DFT results

| formula | space group | case | functional | result |
|---|---|---|---|---|
| scheelite LaNbO4 | - | -0.8% biaxial strain parallel to (001) | MACE-MPA-0 (machine-learned potential) | energy relative to the unstrained cell 1.276 meV/atom; mean in-plane stress, positive in tension -1.773 GPa |
| stannite CdCu2S4Sn | I-42m | uniaxial strain ε = +3.6% along [100] | DFT-LDA | energy relative to the unstrained cell 3.811 meV/atom; uniaxial stress, positive in tension 1.750 GPa |